Simulation summary

MS2 run on SrCu2Se2 (P-3m1) finished: theoretical band gap = 0.69 eV